First-principles data

r2SCAN run on Be8PtV3 in P3m1, trigonal finished: absorption of a small sphere in water (400 to 700 nm) = 11 μm²/μm³, absorption of a small sphere in water (700 to 1350 nm) = 3.9 μm²/μm³
r2SCAN run on Au6AgV in P4/mmm, tetragonal finished: sizes of spin moments (with spin-orbit coupling, V) = 2.61 μB
r2SCAN+rVV10 run on C14H8Cl2 in P-1 finished: mean Bader basin volume (C) = 10.2 Å³, mean Bader basin volume (H) = 6.4 Å³, mean Bader basin volume (Cl) = 27.9 Å³
r2SCAN+U shifted to the HSE06 gap run on WNiO4 in C2/m, monoclinic finished: refractive index at long wavelengths = 2.09, electronic permittivity = 4.37, refractive index at 589 nm = 2.15, birefringence at long wavelengths = 0.059, birefringence at 589 nm = 0.064, Abbe number = 27
r2SCAN run on Ir5Cr in P-62m, hexagonal finished: magnetic moment = 0.0 μB per atom
r2SCAN+U+rVV10 run on KScVCl6 in P-31c finished: formation energy = -2.1 eV per atom
r2SCAN run on Ca2Pd6Ge in P-3m1 finished: field gradient Vzz (Ca) = 0.40 ×10²¹ V/m², field gradient's asymmetry (Ca) = 0.00, quadrupole coupling size (Ca) = 0.396 MHz, highest NQR line (Ca) = 0.085 MHz, field gradient Vzz (Pd) = -8.53 ×10²¹ V/m², field gradient's asymmetry (Pd) = 0.32
r2SCAN run on NiCuSn2 in P21/m finished: mean Bader basin volume (Ni) = 14.1 Å³, mean Bader basin volume (Cu) = 13.8 Å³, mean Bader basin volume (Sn) = 20.1 Å³
r2SCAN run on Au2MgF8 in I-4, tetragonal finished: electron mass (in the ab plane) = 4.8 m_e, electron mass (along c) = 8.8 m_e
r2SCAN run on Zr6C2NS3 in C2/m finished: elastic constant (C44) = 110 GPa, elastic constant (C55) = 109 GPa, elastic constant (C66) = 91.4 GPa, elastic constant (C15) = -28.9 GPa, elastic constant (C25) = 29.3 GPa, elastic constant (C35) = 0.7 GPa
r2SCAN run on Ga3Sr2Ge in Fmmm, orthorhombic finished: field gradient Vzz (Ge) = -2.73 ×10²¹ V/m², field gradient's asymmetry (Ge) = 0.22, quadrupole coupling size (Ge) = 12.9 MHz, highest NQR line (Ge) = 2.15 MHz
r2SCAN run on ZnPt6La2P in Pmmn, orthorhombic finished: absorption of a small sphere in water (400 to 700 nm) = 17 μm²/μm³, absorption of a small sphere in water (700 to 1350 nm) = 6.2 μm²/μm³
r2SCAN run on SrSc4Si5O17 in P21/m finished: electron mass (at 4° from a) = 2.6 m_e, electron mass (at 4° from the normal to the ab plane) = 4.8 m_e
r2SCAN+U+rVV10 shifted to the HSE06 gap run on CoK2Cl4 in P21/c, monoclinic finished: onset of direct absorption at 1 per μm = 4.77 eV, theoretical onset above band gap = 0.02 eV, onset of direct absorption at 10 per μm = 4.96 eV, direct absorption at 589 nm = 0.00 per μm, efficiency of an ideal solar cell 0.5 μm thick by direct absorption = 0.0 %
r2SCAN run on SnAu3Mg2 in P4/mmm, tetragonal finished: states at the Fermi level per eV per atom of its element (Au 5d) = 0.046, states at the Fermi level per eV per atom of its element (Sn 5s) = 0.070, states at the Fermi level per eV per atom of its element (Sn 5p) = 0.33
r2SCAN run on CuTi3O in Cmcm, orthorhombic finished: quadrupole coupling size (O) = 0.543 MHz, highest NQR line (O) = 0.151 MHz
r2SCAN run on Al2Ag3La in Cmcm, orthorhombic finished: field gradient Vzz (La) = 3.73 ×10²¹ V/m², field gradient's asymmetry (La) = 0.57, quadrupole coupling size (La) = 18.6 MHz, highest NQR line (La) = 3.85 MHz, field gradient Vzz (Al) = 0.74 ×10²¹ V/m², field gradient's asymmetry (Al) = 0.81
r2SCAN run on Fe6MgSc12 in Im-3, cubic finished: site moments (Sc) = -0.20 μB, site moments (Mg) = -0.04 μB, site moments (Fe) = 2.07 μB
HSE06 run on C22H34Al2N2 in P-1, triclinic finished: theoretical least direct gap = 3.64 eV, theoretical band gap with spin-orbit coupling = 3.60 eV
r2SCAN shifted to the HSE06 gap run on Pr2(HPO3)3·H2O in P21/c, monoclinic (remark: 4f levels left out) finished: onset of direct absorption at 1 per μm = 7.47 eV, theoretical onset above band gap = 0.04 eV, onset of direct absorption at 10 per μm = 7.94 eV, direct absorption at 589 nm = 0.00 per μm, efficiency of an ideal solar cell 0.5 μm thick by direct absorption = 0.0 %
HSE06 run on BiPrCs2S4 in P2/m, monoclinic (remark: 4f levels left out) finished: theoretical least direct gap = 2.93 eV
r2SCAN+rVV10 shifted to the HSE06 gap run on Fr2HgPdCl6 in I4/mmm finished: refractive index at long wavelengths = 2.07, electronic permittivity = 4.27, refractive index at 589 nm = 2.29, birefringence at long wavelengths = 0.143, birefringence at 589 nm = 0.344, onset of direct absorption at 1 per μm = 2.53 eV
r2SCAN run on Ga4Pd6Ba in P-6m2, hexagonal finished: permittivity at 633 nm (ε1) = -3.4, permittivity at 633 nm (ε2) = 17
HSE06 run on GaNiS2 in I212121, orthorhombic finished: theoretical least direct gap = 1.51 eV